First-principles data

Q: What does r²SCAN give for Y2IrGa2 (C2/m)?
A: The unscreened Drude plasma energy is 2.77 eV, the minimum unscreened plasma energy over polarizations is 2.07 eV, the lowest bulk plasmon energy is 14.10 eV, the solar energy absorption of an opaque layer is 48 %, the VLT (10 nm film) is 29 % and the hyperbolic bandwidth is 0.00 eV.

Q: What does r²SCAN give for YPd2AgGa2 (No. 164)?
A: The position of the reflectivity dip is 440 nm and the reflectivity at the dip wavelength is 34 %.

Q: What does r²SCAN give for copper(II) tantalate (CuTa2O6) (No. 71)?
A: The elastic constant C11 is 500 GPa, the elastic constant C12 is 67.1 GPa, the elastic constant C13 is 69.5 GPa, the elastic constant C22 is 413 GPa, the elastic constant C23 is 106 GPa and the elastic constant C33 is 437 GPa.

Task: estimate the r²SCAN+U result for PbNiCo3O8 (No. 12).
Answer: energy above hull (E_hull) 78 meV per atom, density 6.36 g/cc and DFT+SOC formation energy -1.048 eV per atom